First-principles data

crystal; space group; case; theory; D(E) averaged from about 0.2 eV below to about 0.2 eV above E_F [states/eV per atom]
intermetallic Mg3Sc2Os; P4/mmm, #123; -; DFT (LDA); 0.419
SnWSSe3; P3m1; on the lattice of TiWSSe3; rev-vdW-DF2; 0.364